Computed values

Task: estimate the PBEsol on HSE06 geometries result for interstitial F paired with a S substitutional on C in 4H-silicon carbide (4H polytype, charge 0, spin 1/2, on the hexagonal site of C, about Cs symmetry, nucleus: C with 4 Si at 1.88 to 1.89 Å, 3.55 Å from the atom with the most spin, mean of 2 alike) (remark: probably depends on the cell's size; a mean over unlike nuclei or directions).
Answer: isotropic ¹³C hyperfine coupling a 29.6 MHz, axial ¹³C hyperfine coupling b (A∥ = a + 2b) 0.11 MHz and net spin on the atom (in its Voronoi cell) 0.006 electrons

Q: What does DD-PBE0 on HSE06 geometries give for O on a lattice site paired with O on a lattice site in carbon (Fd-3m) (charge +1, spin 1/2, about Cs symmetry, nucleus: C with 4 C at 1.53 to 1.55 Å, 2.34 Å from the atom with the most spin)?
A: The isotropic ¹³C hyperfine coupling a is 30.0 MHz, the axial ¹³C hyperfine coupling b (A∥ = a + 2b) is 3.26 MHz and the net spin on the atom (in its Voronoi cell) is 0.028 electrons.